Mg5Y in P4/mmm, (101) surface, 6.7 Å film | HISS | calculated bandgap: 0.00 eV